Relaxed structures from a DFT study of these cases:
- interstitial B in TiAlN2 (I41/amd)
- a neutral Al vacancy in TiAlN2 (I41/amd); reconstructed, with one Ti atom moved from its own site to a site of Al
- B trapped at a vacancy of Al in TiAlN2 (I41/amd)
- a neutral N vacancy in TiAlN2 (I41/amd)
- B trapped at a vacancy of N in TiAlN2 (I41/amd)
- a neutral Ti vacancy in TiAlN2 (I41/amd); reconstructed, with one Al atom moved from its own site to a site of Ti
- B trapped at a vacancy of Ti in TiAlN2 (I41/amd)
- B migration by the interstitial mechanism in TiAlN2 (I41/amd); on the way B takes a site of N and pushes that atom out

They can include metastable forms, forms that only their symmetry keeps from distorting, and reference structures, such as a clean host or a free molecule. Many lattices were held, and may come from another functional. Learned potentials proposed many of the starting structures, and made any amorphous part.

A supercell (32 Al, 1 B, 64 N and 32 Ti atoms), relaxed in r2SCAN:
129
Lattice="-8.3154 -8.3154 0 8.3154 -8.3154 0 0 8.3154 8.3222" pbc="T T T"
Al 2.061 -14.56 0.003
Al -2.08 -14.541 0.001
Ti 0.008 -12.47 0.003
Al 2.104 -10.41 0.016
Ti 4.177 -8.329 0.001
Al -2.047 -6.227 0.005
Al -2.079 -2.083 0.006
Ti -0.003 -0.003 0.019
N -2.08 -12.466 0.096
N 2.08 -12.483 0.106
Ti 0.008 -8.4 0.105
N -6.24 -8.308 0.105
N -2.064 -8.315 0.106
N 2.098 -8.342 0.123
N 6.248 -8.32 0.113
Al 2.16 -6.244 0.062
N -2.069 -4.165 0.084
N 2.079 -4.165 0.105
N -2.084 -10.377 1.963
N 2.086 -10.403 1.985
N -6.242 -6.233 1.974
N -2.072 -6.238 1.975
N 2.089 -6.245 1.999
N 6.234 -6.231 1.96
N -2.072 -2.082 1.975
N 2.07 -2.073 1.968
Al -2.096 -12.447 2.054
Ti -4.166 -10.383 2.07
Ti -0.001 -10.371 2.056
Al -2.099 -8.307 2.083
Al 2.11 -8.329 2.095
Ti 0.012 -6.252 2.094
Ti -4.164 -6.236 2.078
Ti 4.168 -6.229 2.098
Ti 8.311 -6.232 2.083
Al -6.218 -4.157 2.073
Al -2.072 -4.165 2.071
Al 2.07 -4.149 2.079
Ti -4.146 -2.085 2.086
Ti -0.002 -2.076 2.069
Al -2.078 -0.005 2.087
Al 2.079 0.002 2.082
N -0.005 -12.465 2.17
N -4.163 -8.309 2.178
N 0.007 -8.314 2.215
N 4.169 -8.317 2.194
N -4.154 -4.162 2.182
N -0.001 -4.162 2.174
N 4.137 -4.149 2.165
N -0.002 0.012 2.207
N -2.083 -4.16 4.049
N 6.166 -4.099 3.996
Al 0.071 -12.324 4.071
Al -4.142 -8.312 4.148
N -2.082 -8.306 4.057
N 2.082 -8.313 4.062
Ti -6.215 -6.242 4.149
Ti 6.15 -6.193 4.081
N -6.24 -4.156 4.053
N 2.07 -4.16 4.051
Al 4.118 -4.131 4.133
Ti 6.207 -2.08 4.143
N -2.074 0.012 4.067
N 2.068 0.006 4.062
Al -0.011 -8.312 4.167
Ti -2.085 -6.22 4.162
Ti 2.066 -6.243 4.157
Al -4.161 -4.161 4.155
Al 0.003 -4.155 4.157
Ti -6.209 -2.061 4.173
Ti -2.086 -2.098 4.161
Ti 2.083 -2.078 4.159
Al -4.147 -0.006 4.16
Al -0.02 -0.045 4.173
N 0.001 -10.378 4.271
N -4.158 -6.236 4.265
N -0.008 -6.231 4.271
N 4.119 -6.229 4.264
N -4.155 -2.08 4.273
N -0.002 -2.094 4.26
N 4.144 -2.065 4.259
N -0.043 2.115 4.385
B -0.783 2.833 5.51
N 0 -8.306 6.143
N -4.164 -4.161 6.133
N -0.01 -4.159 6.14
N 4.125 -4.158 6.12
N -4.148 0.022 6.126
N 4.185 -0.011 6.133
N -0.065 4.066 6.071
Al -0.026 -10.321 6.235
Al -4.147 -6.237 6.249
Al -0.005 -6.24 6.247
Al 4.053 -6.224 6.223
Ti -6.222 -4.153 6.249
Ti -2.087 -4.152 6.225
Ti 2.071 -4.151 6.247
Ti 6.134 -4.072 6.216
Al -4.156 -2.09 6.241
Al 0.005 -2.1 6.243
Al 4.162 -2.081 6.24
N 0.038 -0.111 6.158
Ti 2.185 -0.102 6.236
Ti -6.224 -0.015 6.24
N -2.081 -6.235 6.348
N 2.061 -6.24 6.35
N -6.259 -2.092 6.344
N -2.086 -2.076 6.347
N 6.226 -2.045 6.341
Ti -2.096 -0.036 6.257
Ti 6.222 0.012 6.259
N -1.848 2.084 6.333
N 2.099 -2.109 6.354
N 2.154 2.037 6.374
Al 0.345 1.67 6.54
N -0.007 -6.237 8.231
N -4.167 -2.074 8.206
N 0.008 -2.109 8.221
N 4.169 -2.089 8.219
N -4.112 2.08 8.174
N 4.172 2.077 8.23
N -0.004 6.226 8.196
Ti 4.155 -4.165 8.314
Ti -4.172 -4.148 8.309
Al -6.238 -2.071 8.319
Al -2.093 -2.092 8.321
Ti -4.148 0.007 8.299
N 0.053 2.05 8.314
Ti 0.017 4.161 8.312

A supercell (31 Al, 1 B, 64 N and 32 Ti atoms), relaxed in r2SCAN:
128
Lattice="-8.3154 -8.3154 0 8.3154 -8.3154 0 0 8.3154 8.3222" pbc="T T T"
Ti -4.151 -12.465 0
Al -6.222 -10.387 0.002
Al -2.078 -10.391 0.002
Ti -4.148 -8.3 0.029
Ti -0.001 -8.31 0.017
Ti 4.194 -8.326 0.035
Al -2.057 -6.248 0.004
Al 2.076 -6.227 0.009
Al 6.235 -6.231 0.008
Ti -0.039 -4.123 0.01
Ti -2.068 -2.08 0.028
Ti -0.053 -0.036 0.016
N -2.08 -12.468 0.104
N 2.054 -12.523 0.075
N -6.233 -8.305 0.096
N -2.074 -8.312 0.112
N 2.076 -8.316 0.105
N 6.228 -8.235 0.134
N -2.086 -4.247 0.117
N 2.086 -4.159 0.097
N 4.034 -10.457 0.155
B 3.61 -10.938 1.542
N 2.244 -10.473 1.952
N -2.058 -10.389 1.975
N -6.242 -6.235 1.984
N -2.089 -6.235 1.987
N 2.079 -6.221 1.985
N 6.233 -6.202 1.993
N 2.099 -2.071 1.984
Al 1.994 -12.553 2.081
Al -2.074 -12.469 2.085
Ti -4.14 -10.379 2.076
Ti -0.022 -10.389 2.068
Al -6.242 -8.304 2.076
Al -2.072 -8.31 2.087
Al 2.179 -8.32 2.075
Ti -4.149 -6.256 2.075
Ti 8.279 -6.257 2.086
Ti -0.009 -6.246 2.084
Ti 4.173 -6.197 2.103
Al 2.076 -4.159 2.074
Al -2.101 -4.058 2.086
N -4.209 -3.932 2.098
N -2.017 -2.073 2.084
Ti 0.026 -2.066 2.056
Al -2.179 -0.091 2.106
N 0 -12.478 2.185
N -4.158 -8.295 2.187
N 0.022 -8.325 2.185
N 4.16 -8.235 2.162
N 0.003 -4.154 2.18
N 4.159 -4.133 2.183
N 0.012 0.002 2.185
N 2.086 -8.328 4.049
N -2.111 -4.155 4.049
N -2.083 -8.309 4.061
Ti -2.097 -6.222 4.143
Ti 6.226 -6.239 4.149
N -6.234 -4.158 4.059
N 2.077 -4.155 4.057
N 6.24 -4.155 4.062
Al -4.17 -4.056 4.141
Al -4.157 -0.082 4.111
N -2.084 0.006 4.071
N 2.086 0.001 4.062
Ti -2.072 -10.391 4.154
Al -4.152 -8.316 4.164
Al -0.001 -8.32 4.156
Ti 2.084 -6.243 4.158
Al 0.002 -4.157 4.151
Al 4.159 -4.151 4.157
Al 8.302 -4.156 4.169
Ti -6.212 -2.087 4.208
Ti -2.097 -2.075 4.18
Ti 2.08 -2.074 4.15
N 4.151 -2.074 4.246
Al -0.007 0.001 4.157
Ti 2.087 2.079 4.178
N 0.022 -10.398 4.256
N -4.164 -6.223 4.255
N -0.004 -6.238 4.261
N 4.154 -6.221 4.263
N -4.156 -2.074 4.349
N -0.005 -2.079 4.261
N 0 2.08 4.269
N -0.004 -8.333 6.141
N -4.164 -4.169 6.148
N -0.004 -4.16 6.13
N 4.146 -4.13 6.131
N -4.162 0.009 6.141
N 0.006 -0.002 6.14
N 0.001 4.17 6.147
Ti 2.087 -8.316 6.215
Al -0.025 -6.253 6.239
Al -4.144 -6.22 6.247
Ti -6.225 -4.162 6.234
Ti 2.062 -4.184 6.241
Ti -2.088 -4.137 6.237
Al -8.288 -2.079 6.235
Al -0.007 -2.078 6.233
Al 4.127 -2.093 6.19
Ti -2.077 -0.017 6.238
Ti 2.074 0.015 6.241
N 4.148 -0.039 6.166
Al -4.146 2.035 6.223
Al -0.014 2.084 6.247
N -2.091 -6.242 6.337
N 2.07 -6.245 6.329
N -6.232 -2.079 6.345
Al -4.157 -2.062 6.271
N 2.095 -2.084 6.336
N 6.193 -2.086 6.274
Ti 6.225 -0.038 6.294
N -2.078 2.077 6.337
N 2.083 2.078 6.346
Ti -2.086 4.184 6.284
N -2.066 -2.076 6.362
N -0.009 -6.242 8.219
N -4.152 -2.076 8.225
N 0.013 -2.079 8.218
N -4.165 2.055 8.203
N 0.01 2.079 8.224
N 4.151 2.073 8.235
Ti -4.132 4.069 8.238
N 0.077 6.236 8.215
Al 2.047 -6.261 8.313
Ti -0.012 -4.167 8.314
Al 2.007 -2.055 8.271

A supercell (31 Al, 1 B, 64 N and 32 Ti atoms), relaxed in r2SCAN:
128
Lattice="-8.3154 -8.3154 0 8.3154 -8.3154 0 0 8.3154 8.3222" pbc="T T T"
Al 2.054 -14.555 0.003
Al -2.073 -14.537 0.008
Ti -4.154 -12.465 0
Ti -0.011 -12.467 0.008
Al -2.09 -10.387 0.002
Ti -4.158 -8.297 0.026
Ti 0.006 -8.326 0.02
Ti 4.197 -8.314 0.026
Ti 8.269 -8.35 0.009
Al 2.076 -6.234 0.008
N -2.084 -12.469 0.106
N 2.083 -12.483 0.097
Al 2.101 -10.407 0.079
N -6.237 -8.302 0.098
N -2.079 -8.31 0.104
N 2.088 -8.321 0.111
N 6.233 -8.239 0.123
N -2.061 -4.271 0.096
N 2.084 -4.16 0.091
N 4.117 -10.441 0.196
B -3.655 -2.614 1.553
N -2.107 -10.387 1.976
N 1.981 -10.392 2.032
N -6.231 -6.222 1.979
N -2.079 -6.245 1.991
N 2.075 -6.212 1.984
N 6.231 -6.207 1.992
N -2.302 -2.138 2.025
N 2.048 -2.073 1.979
Al 2.092 -12.375 2.067
Ti -4.171 -10.38 2.072
Ti -0.046 -10.381 2.06
Al 2.183 -8.413 2.081
Al -2.083 -8.305 2.086
Al 6.134 -8.324 2.093
Ti -4.166 -6.251 2.072
Ti 0.025 -6.27 2.086
Ti 4.144 -6.194 2.1
Al -2.011 -4.238 2.098
Al 6.231 -4.156 2.084
Al 2.062 -4.149 2.071
N -4.111 -3.952 2.099
Ti -0.034 -2.073 2.054
Al 2.062 0.002 2.073
Ti -0.001 2.084 2.087
N -0.013 -12.47 2.181
N -4.169 -8.295 2.184
N -0.024 -8.314 2.187
N 4.157 -8.227 2.16
N -0.012 -4.161 2.181
N 4.143 -4.13 2.183
N -0.031 -0.006 2.18
N -6.207 -4.148 4.039
N -2.094 -8.312 4.065
N 2.085 -8.318 4.057
Ti -6.225 -6.221 4.147
N -2.084 -4.168 4.068
N 2.066 -4.152 4.059
N 6.23 -4.155 4.059
Al -4.144 -4.064 4.141
Ti 2.053 -2.075 4.139
Al -4.155 -0.075 4.109
N -2.087 -0.001 4.061
N 2.073 0.005 4.057
Al -0.007 -12.465 4.151
N 0.013 -10.394 4.245
Al 0.001 -8.321 4.155
Ti -2.088 -6.239 4.171
Ti 2.084 -6.24 4.151
Ti 6.231 -6.239 4.153
Al 0.005 -4.158 4.167
Al 4.15 -4.152 4.155
Ti -6.196 -2.076 4.158
Ti -2.096 -2.087 4.215
N 4.137 -2.072 4.24
Ti 6.217 -2.074 4.161
Al -0.008 -0.002 4.155
Al 4.149 0.003 4.161
N -4.156 -6.224 4.253
N -0.002 -6.24 4.268
N 4.157 -6.219 4.261
N -4.162 -2.075 4.35
N -0.018 -2.081 4.268
N 0.002 2.082 4.261
N 0.003 -8.327 6.138
N -4.159 -4.17 6.147
N 0.006 -4.154 6.144
N 4.153 -4.128 6.129
N -4.162 0.012 6.139
N 0.011 -0.007 6.14
N 0.014 4.165 6.129
Ti 2.089 -8.31 6.222
Al -4.154 -6.218 6.245
Al -0.006 -6.245 6.247
Ti -6.217 -4.159 6.225
Ti -2.08 -4.138 6.245
Al -8.266 -2.077 6.211
Al 4.131 -2.091 6.182
N 6.214 -2.085 6.229
Ti -2.078 -0.022 6.226
N 4.153 -0.038 6.164
Al -4.152 2.039 6.221
Al 0.005 2.075 6.24
N -2.085 -6.24 6.341
N 2.076 -6.236 6.337
Ti 2.071 -4.162 6.256
N -6.231 -2.075 6.331
Al -4.167 -2.063 6.27
Al 0.012 -2.077 6.255
Ti 2.078 -0.003 6.263
Ti 6.23 -0.027 6.282
N -2.071 2.071 6.326
N 2.089 2.073 6.338
Ti -2.073 4.172 6.27
N -2.074 -2.077 6.366
N 2.12 -2.082 6.38
N 0.001 -6.231 8.224
N -4.165 -2.073 8.224
N 0.001 -2.081 8.226
N -4.163 2.057 8.201
N 0.019 2.068 8.219
N 4.15 2.075 8.233
Ti -4.112 4.071 8.239
Ti -2.006 6.225 8.248
N 0.095 6.236 8.194
Al -6.233 -2.074 8.32
Al -2.046 2.047 8.311
Ti -0.031 4.189 8.311

A supercell (31 Al, 1 B, 64 N and 32 Ti atoms), relaxed in r2SCAN:
128
Lattice="-8.3154 -8.3154 0 8.3154 -8.3154 0 0 8.3154 8.3222" pbc="T T T"
Al -2.077 -14.536 0.001
Ti -0.038 -12.46 0.021
Al 2.152 -10.491 0.009
Al -6.236 -10.389 0.002
Al -2.08 -10.385 0
Ti 0.024 -8.342 0.002
Al -2.006 -6.313 0.003
Al 2.067 -6.228 0.003
N -2.324 -4.265 0.023
Ti 4.148 -4.143 0.008
Ti -0.021 -0.027 0.005
N -2.11 -12.465 0.107
N 1.991 -12.475 0.077
N -6.218 -8.281 0.099
N -2.077 -8.313 0.105
N 2.078 -8.284 0.103
N 6.231 -8.226 0.117
N 2.063 -4.154 0.1
N -2.084 -10.389 1.976
N 2.082 -10.398 1.986
N -6.225 -6.229 1.973
N -2.082 -6.244 1.985
N 2.077 -6.22 1.985
N 6.232 -6.218 1.991
Al -6.15 -4.152 2.024
Ti -4.13 -2.108 2.041
Ti -0.044 -2.091 2.037
N 2.074 -2.08 1.988
Ti 0.011 -14.537 2.073
Ti -4.147 -10.386 2.067
Ti -0.01 -10.401 2.061
Al -6.236 -8.319 2.071
Al -2.08 -8.318 2.087
Al 2.086 -8.326 2.068
Al 6.233 -8.28 2.089
Ti -4.155 -6.231 2.132
Ti -0.001 -6.233 2.091
Ti 4.149 -6.216 2.079
Al -2.18 -4.19 2.064
Al 6.232 -4.158 2.083
Al 2.07 -4.143 2.076
N -2.092 -2.098 2.054
N -0.014 -12.474 2.18
N -4.157 -8.303 2.189
N 0.002 -8.313 2.183
N 4.166 -8.321 2.171
N -0.028 -4.164 2.167
N 4.151 -4.153 2.18
N -0.006 0.003 2.178
N -4.157 -4.158 2.262
N -2.083 -8.317 4.062
N 2.086 -8.311 4.052
Ti -6.23 -6.235 4.143
Al -8.273 -4.154 4.135
N -6.24 -4.157 4.055
N -2.073 -4.168 4.072
N 2.101 -4.162 4.08
Al 4.174 -4.164 4.133
N 6.222 -4.162 4.06
Al -4.16 -0.016 4.147
N -2.079 0.005 4.059
N 2.087 -0.01 4.059
Al 0 -8.319 4.155
Ti -2.082 -6.237 4.159
Ti 2.065 -6.232 4.163
Al -0.027 -4.152 4.153
Al -4.169 -4.15 4.187
Ti -6.23 -2.079 4.153
Ti -2.081 -2.084 4.158
Ti 2.085 -2.09 4.191
Ti 6.238 -2.079 4.169
Al 0.015 -0.014 4.151
Al 4.157 -0.011 4.177
Ti -2.056 2.073 4.167
N 0.013 -10.39 4.25
N -4.159 -6.247 4.278
N -0.001 -6.235 4.269
N 4.162 -6.209 4.264
N -4.162 -2.065 4.267
N 0.007 -2.088 4.263
N 4.153 -2.134 4.307
N 0.01 2.074 4.256
N 0.002 -8.317 6.139
N -4.163 -4.152 6.144
N 0.001 -4.159 6.146
N -4.159 0.015 6.135
N 0.012 -0.012 6.133
N 0.036 4.169 6.117
Al 0.031 -10.371 6.228
Ti 2.077 -8.307 6.245
Ti -2.082 -4.143 6.244
Al -4.163 -2.076 6.24
Al 0.002 -2.075 6.249
Ti -2.065 -0.013 6.234
N 4.159 -0.011 6.15
Al -4.176 2.006 6.188
Al 0.021 2.054 6.238
Al 4.157 2.088 6.248
Ti -1.961 4.177 6.2
N -2.085 -6.231 6.338
Al -0.018 -6.247 6.254
N 2.078 -6.236 6.344
Ti 2.026 -4.165 6.266
N -6.222 -2.071 6.334
N -2.086 -2.078 6.347
Al 4.153 -2.113 6.316
N 6.246 -2.082 6.254
Ti 2.083 -0.012 6.256
Ti 6.232 -0.022 6.271
N -2.038 2.066 6.316
N 2.075 2.079 6.34
Ti 2.067 4.161 6.256
N 4.208 -4.205 6.404
N 2.08 -2.095 6.351
B -3.644 3.615 7.778
N -0.012 -6.227 8.223
N -4.163 -2.054 8.219
N -0.018 -2.077 8.219
N -0.004 2.078 8.221
N 4.143 2.11 8.223
N -4.104 2.24 8.175
N 0.078 6.237 8.197
Al 2.081 -6.148 8.321
Ti 6.216 -2.059 8.319
N 4.1 -2.004 8.26
Ti -4.161 -0.014 8.32
Ti 4.175 0.026 8.311
Ti -0.029 4.193 8.31

A supercell (31 Al, 1 B, 64 N and 32 Ti atoms), relaxed in r2SCAN:
128
Lattice="-8.3154 -8.3154 0 8.3154 -8.3154 0 0 8.3154 8.3222" pbc="T T T"
Ti 0 -12.47 0.014
Al -2.082 -10.39 0.005
Al 2.131 -10.393 0.049
Ti -4.156 -8.311 0.017
Ti -0.001 -8.32 0.018
Al -6.226 -6.23 0.007
Al 2.087 -6.242 0.006
Al 6.226 -6.227 0.012
Ti -0.05 -0.037 0.015
N -2.082 -12.469 0.107
N 2.089 -12.469 0.107
N -6.237 -8.309 0.094
N -2.083 -8.308 0.104
N 2.08 -8.315 0.096
N 6.225 -8.248 0.131
N -2.079 -4.241 0.117
N 2.081 -4.151 0.09
N -2.108 -10.385 1.975
N 1.999 -10.393 2.003
N -6.226 -6.215 1.983
N -2.078 -6.247 1.993
N 2.079 -6.21 1.979
N 6.231 -6.208 1.994
N 2.056 -2.072 1.975
Ti 0.001 -14.546 2.078
Al 2.097 -12.373 2.074
Ti -4.166 -10.373 2.065
Ti -0.041 -10.381 2.057
Al 2.188 -8.415 2.064
Al -2.078 -8.305 2.083
Al 6.135 -8.325 2.1
N 4.159 -8.224 2.141
Ti -4.163 -6.264 2.087
Ti 0.027 -6.269 2.077
Ti 4.144 -6.191 2.094
Al -2.014 -4.241 2.089
Al 6.233 -4.154 2.082
Al 2.064 -4.148 2.068
N -2.302 -2.126 2.138
Ti -0.03 -2.074 2.078
Al 2.061 0.001 2.069
N -0.013 -12.469 2.184
N -4.167 -8.289 2.185
N -0.019 -8.314 2.182
N -0.011 -4.162 2.183
N 4.147 -4.132 2.179
N -4.077 -3.971 2.238
N -0.026 -0.004 2.184
B -3.621 -2.597 2.666
N 2.094 -8.329 4.042
N -4.108 -2.122 4.034
Ti 2.04 -10.398 4.123
N -2.085 -8.311 4.063
Al 4.172 -8.336 4.092
N -6.232 -4.157 4.051
N -2.036 -4.184 4.095
N 2.072 -4.157 4.057
N 6.231 -4.156 4.06
Ti 2.05 -2.073 4.132
N -2.074 0.001 4.071
N 2.071 0.005 4.051
N 0.01 -10.392 4.245
Al 0 -8.309 4.152
Ti -2.066 -6.242 4.175
Ti 2.088 -6.246 4.15
Ti 6.231 -6.231 4.153
Al -4.178 -4.239 4.218
Al 0.021 -4.191 4.17
Al 8.301 -4.167 4.154
Al 4.153 -4.142 4.158
N 4.145 -2.071 4.249
Ti 6.235 -2.075 4.164
Al -0.004 0.025 4.156
Al 4.156 -0.001 4.163
Ti 2.069 2.081 4.155
N 0.011 -6.253 4.272
N -4.158 -6.228 4.269
N 4.16 -6.233 4.26
Ti -1.958 -2.09 4.264
N 0.027 -2.077 4.286
N -0.005 2.084 4.268
N 0.012 -8.331 6.14
N 4.154 -4.152 6.131
N -4.156 -4.139 6.141
N -4.157 -0.044 6.097
N 0.004 0.005 6.142
N 4.151 0.005 6.138
N 0.006 4.17 6.135
Al 0.02 -10.389 6.225
Ti 2.096 -8.314 6.208
Ti -6.239 -4.162 6.233
N 0.014 -4.168 6.152
Ti -2.059 -4.149 6.248
Al 4.109 -2.072 6.2
N 6.246 -2.078 6.242
Ti -2.077 -0.019 6.232
Ti 2.068 0.006 6.243
Al -4.15 2.076 6.239
Al 0.005 -6.253 6.26
N -2.08 -6.243 6.347
N 2.091 -6.243 6.341
Ti 2.077 -4.163 6.255
N -6.197 -2.082 6.301
Al -4.15 -2.082 6.261
Al 0.047 -2.076 6.27
N 2.061 -2.077 6.33
Ti 6.234 -0.031 6.283
N -2.084 2.076 6.332
Al -0.009 2.079 6.253
N 2.082 2.081 6.342
Al 4.163 2.061 6.264
Ti -2.082 4.185 6.278
N -2.095 -2.082 6.366
N 4.091 -2.076 8.134
N 0.007 -6.235 8.229
N -4.164 -2.073 8.219
N -0.011 -2.079 8.223
N -4.161 2.094 8.223
N 0.008 2.076 8.223
N 4.15 2.08 8.232
N 0.074 6.235 8.206
Ti -4.158 -4.135 8.321
Ti 4.205 -4.093 8.272
Al -6.236 -2.07 8.317
Ti 6.206 -2.088 8.29
Ti 4.195 -0.072 8.316
Al -2.085 2.065 8.316
Ti -0.034 4.192 8.314

A supercell (32 Al, 1 B, 63 N and 32 Ti atoms), relaxed in r2SCAN:
128
Lattice="-8.3154 -8.3154 0 8.3154 -8.3154 0 0 8.3154 8.3222" pbc="T T T"
Al 2.078 -14.543 0
Al 2.078 -10.402 0
Ti -8.303 -8.318 0.003
Ti -4.171 -8.311 0.003
Ti 0.012 -8.311 0.003
Ti 4.145 -8.319 0.003
Al 2.079 -6.227 0
Ti -4.141 -4.157 0.032
B -2.08 -4.157 0.023
Ti -0.02 -4.157 0.034
Al 2.078 -2.087 0
N -2.079 -12.472 0.109
N 2.052 -12.473 0.096
N -6.237 -8.315 0.104
N -2.079 -8.309 0.096
N 2.079 -8.315 0.104
N 6.236 -8.32 0.096
N 2.104 -4.157 0.096
N -2.079 -10.389 1.972
N 2.075 -10.39 1.984
N -2.079 -6.283 2.013
N -6.241 -6.239 1.984
N 2.082 -6.24 1.984
N 6.236 -6.24 1.972
N 2.082 -2.075 1.984
N -2.079 -2.032 2.012
Al -2.079 -12.472 2.076
Al 2.071 -12.472 2.079
Ti -4.156 -10.393 2.079
Ti -0.002 -10.393 2.079
Ti 4.162 -10.389 2.077
Al -2.079 -8.31 2.081
Al 2.079 -8.315 2.083
Ti -4.154 -6.241 2.076
Ti -0.005 -6.24 2.077
Ti 4.159 -6.237 2.079
Ti 8.314 -6.237 2.079
Al -2.08 -4.158 2.095
Al 2.086 -4.157 2.079
Ti -0.004 -2.075 2.077
Al -2.079 -0.004 2.081
Al 2.079 0 2.083
N -0.002 -12.473 2.182
N -4.161 -8.317 2.184
N 0.003 -8.317 2.184
N 4.154 -8.312 2.184
N -4.192 -4.157 2.199
N 0.034 -4.157 2.2
N 4.159 -4.157 2.182
N 0.003 0.003 2.184
Ti -2.079 -10.385 4.142
N -2.079 -8.32 4.065
N 2.079 -8.315 4.062
Ti 6.236 -6.245 4.142
N -6.248 -4.157 4.063
N -2.079 -4.157 4.054
N 2.09 -4.157 4.063
N 6.236 -4.157 4.051
N -2.079 0.006 4.065
N 2.079 0 4.062
Al 0.007 -8.315 4.162
Al 4.15 -8.314 4.162
Ti -2.079 -6.236 4.168
Ti 2.083 -6.231 4.17
Al -4.16 -4.157 4.159
Al 0.001 -4.157 4.159
Al 4.165 -4.157 4.163
Al 8.308 -4.157 4.163
Ti -6.241 -2.083 4.17
Ti -2.079 -2.079 4.168
Ti 2.083 -2.083 4.17
Al 0.007 0.001 4.162
Al 4.151 0 4.162
Ti 2.075 2.084 4.17
N 0.001 -10.393 4.263
N -4.159 -6.235 4.263
N 0.001 -6.236 4.264
N 4.156 -6.236 4.263
N -4.159 -2.079 4.263
N 0.001 -2.079 4.264
N 4.157 -2.078 4.263
N 0.001 2.079 4.263
N 0 -8.313 6.139
N -4.162 -4.157 6.137
N 0.003 -4.157 6.137
N 4.151 -4.157 6.147
N -4.158 -0.001 6.138
N 0 -0.001 6.139
N 4.157 0.003 6.138
N 0.006 4.158 6.147
Ti -2.079 -8.306 6.236
Al 0.002 -6.24 6.243
Ti -6.226 -4.157 6.224
Ti -2.079 -4.157 6.238
Ti 2.068 -4.157 6.224
Al -4.16 -2.074 6.243
Al 0.002 -2.074 6.243
Al 4.162 -2.082 6.248
Ti -6.237 0.001 6.246
Ti -2.079 -0.008 6.236
Ti 2.079 0.001 6.245
Al -4.153 2.084 6.248
Al -0.005 2.084 6.248
Al 4.155 2.075 6.243
Al -0.005 6.233 6.248
N -2.079 -6.235 6.347
N 2.072 -6.237 6.34
N -6.23 -2.077 6.34
N -2.079 -2.079 6.346
N 2.073 -2.077 6.34
N 6.237 -2.051 6.298
N -2.079 2.053 6.298
N 2.085 2.079 6.34
Ti -2.079 4.159 6.271
N -0.004 -6.236 8.218
N -4.154 -2.078 8.218
N -0.004 -2.078 8.218
N 4.119 -2.057 8.224
N -4.198 2.058 8.224
N 0.038 2.058 8.224
N 4.161 2.079 8.219
N 0.039 6.259 8.225
Ti -4.139 -4.157 8.316
Ti -0.019 -4.157 8.316
Al -2.079 -2.069 8.32
Al 6.237 -2.059 8.312
Al -2.079 2.06 8.312
Al 6.236 2.07 8.32
